DFT results

Task: estimate the transition-state theory on r2SCAN+rVV10 result for an individual Si atom on an uncovered GaAs(110) substrate (remark: this method missed its lab check on barriers; the adatom is metastable, as it's lower once it enters or rearranges the surface).
Answer: jump rate per path in the next-easiest direction after the easiest at 25 °C 1.1e-05 s⁻¹, jump rate per path in the next-easiest direction after the easiest at 100 °C 0.038 s⁻¹, jump rate per path in the next-easiest direction after the easiest at 250 °C 420 s⁻¹ and jump rate per path in the next-easiest direction after the easiest at 400 °C 74000 s⁻¹

Q: What does transition-state theory on PBEsol give for a lone Ag ad-atom on Ru(10-10) (remark: the same calculation in r2SCAN+rVV10 missed its lab check on barriers)?
A: The jump rate per path in the next-easiest direction after the easiest at 25 °C is 11 s⁻¹, the jump rate per path in the next-easiest direction after the easiest at 100 °C is 1900 s⁻¹, the jump rate per path in the next-easiest direction after the easiest at 250 °C is 720000 s⁻¹ and the jump rate per path in the next-easiest direction after the easiest at 400 °C is 1.9e+07 s⁻¹.

Q: What does transition-state theory on PBEsol give for an isolated Cu adatom on Al(111) with 25% Ni in the top layer (remark: not checked against measurements; a lower route may have been missed; the adatom is metastable, as it's lower once it enters or rearranges the surface; the clean slab's structure differs between functionals; the added element's arrangement is assumed; the prefactor is assumed, and may be tenfold off)?
A: The jump rate per path in the next-easiest direction after the easiest at 25 °C is 1e-15 s⁻¹, the jump rate per path in the next-easiest direction after the easiest at 100 °C is 5e-10 s⁻¹, the jump rate per path in the next-easiest direction after the easiest at 250 °C is 0.0016 s⁻¹ and the jump rate per path in the next-easiest direction after the easiest at 400 °C is 7.0 s⁻¹.

Task: estimate the transition-state theory on PBEsol result for an isolated Rh adatom on 2 ML of pseudomorphic Rh on Cu(111) (remark: not checked against measurements; a lower route may have been missed; the adatom is partly embedded, or the surface buckles under it; probably depends on the cell's size; the added element's arrangement is assumed; the prefactor is assumed, and may be tenfold off).
Answer: jump rate per path in the next-easiest direction after the easiest at 25 °C 48000 s⁻¹, jump rate per path in the next-easiest direction after the easiest at 100 °C 2.6e+06 s⁻¹, jump rate per path in the next-easiest direction after the easiest at 250 °C 2.6e+08 s⁻¹ and jump rate per path in the next-easiest direction after the easiest at 400 °C 3.6e+09 s⁻¹

Q: What does transition-state theory on RPBE with r2SCAN+rVV10's prefactor give for a lone Al ad-atom on Mo(211) (remark: the same calculation in r2SCAN+rVV10 missed its lab check on barriers)?
A: The jump rate per path in the next-easiest direction after the easiest at 25 °C is 8.3e-16 s⁻¹, the jump rate per path in the next-easiest direction after the easiest at 100 °C is 3.5e-10 s⁻¹, the jump rate per path in the next-easiest direction after the easiest at 250 °C is 0.00092 s⁻¹ and the jump rate per path in the next-easiest direction after the easiest at 400 °C is 3.3 s⁻¹.

Q: What does transition-state theory on PBEsol with r2SCAN+rVV10's prefactor give for a single F adatom on bare InP(110) (remark: the same calculation in r2SCAN+rVV10 missed its lab check on barriers)?
A: The jump rate per path in the next-easiest direction after the easiest at 25 °C is 16 s⁻¹, the jump rate per path in the next-easiest direction after the easiest at 100 °C is 2900 s⁻¹, the jump rate per path in the next-easiest direction after the easiest at 250 °C is 1.1e+06 s⁻¹ and the jump rate per path in the next-easiest direction after the easiest at 400 °C is 3.1e+07 s⁻¹.

Q: What does transition-state theory on PBEsol with r2SCAN+rVV10's prefactor give for one Mg adatom on adsorbate-free wurtzite ZnO(10-10) (remark: the same calculation in r2SCAN+rVV10 missed its lab check on barriers; the adatom is metastable, as it's lower once it enters or rearranges the surface)?
A: The jump rate per path in the next-easiest direction after the easiest at 25 °C is 1.1e-09 s⁻¹, the jump rate per path in the next-easiest direction after the easiest at 100 °C is 3.9e-05 s⁻¹, the jump rate per path in the next-easiest direction after the easiest at 250 °C is 6.3 s⁻¹ and the jump rate per path in the next-easiest direction after the easiest at 400 °C is 4900 s⁻¹.

Task: estimate the transition-state theory on r2SCAN+rVV10 result for a single Sb adatom on bare Si(100), with buckled dimers (p(2×2)) (remark: this method missed its lab check on barriers; the adatom is metastable, as it's lower once it enters or rearranges the surface; a lower route may have been missed; probably depends on the cell's size).
Answer: jump rate per path in the next-easiest direction after the easiest at 25 °C 5.6e-06 s⁻¹, jump rate per path in the next-easiest direction after the easiest at 100 °C 0.017 s⁻¹, jump rate per path in the next-easiest direction after the easiest at 250 °C 160 s⁻¹ and jump rate per path in the next-easiest direction after the easiest at 400 °C 26000 s⁻¹